trigonal MgTi2CN2 (P-3m1, #164) by DFT (r2SCAN) => formation energy per atom -1.35 eV per atom
trigonal K3Ba70(BO3)24P23 (P-3m1, #164), no spin by DFT (r2SCAN) => formation energy per atom -2.46 eV per atom
SmScAl (I4/mmm) by DFT (r2SCAN) => formation energy per atom -0.30 eV per atom
rhombohedral ZnSn(BO3)2 (R-3, #148) by DFT (r2SCAN) => formation energy per atom -2.19 eV per atom
rhombohedral germanium monoselenide (R-3m, #166) by r²SCAN+rVV10 => formation energy per atom -0.24 eV per atom [experimental value: GeSe (Pnma): formation enthalpy -50.3 kJ/mol (298.15 K, fluorine combustion calorimetry)]
orthorhombic ordered W0.75Mo0.25C (Imm2, #44) by DFT (r2SCAN) => formation energy per atom -0.17 eV per atom
monoclinic Hg2Ni3O8 (C2/m, #12) by r²SCAN+U => formation energy per atom -0.63 eV per atom
monoclinic RbBiO3 (C2/m, #12) by r²SCAN+rVV10 => formation energy per atom -1.15 eV per atom
monoclinic Pt3AuHgIn (C2/m, #12) by DFT (r2SCAN) => formation energy per atom -0.23 eV per atom
L10 PtCd by DFT (r2SCAN) => formation energy per atom -0.40 eV per atom
hexagonal Ti2WB6 (P6/mmm, #191) by DFT (r2SCAN) => formation energy per atom -0.82 eV per atom
rhombohedral Sr3Pb3Bi6Te16 (R-3m, #166) by r²SCAN+rVV10 => formation energy per atom -0.61 eV per atom
tetragonal ordered Hf0.5Zr0.5Fe2Si (P4/mmm, #123) by DFT-PBEsol => formation energy per atom -0.56 eV per atom
ZrPdBi (F-43m) by DFT (r2SCAN) => formation energy per atom -0.48 eV per atom
monoclinic ordered Sr0.25Ca0.75Mn2O4 (P2_1/m, #11) by r²SCAN+U => formation energy per atom -2.45 eV per atom
trigonal Sr3Bi2Al2O3 (P3, #143) by r²SCANh => formation energy per atom -2.13 eV per atom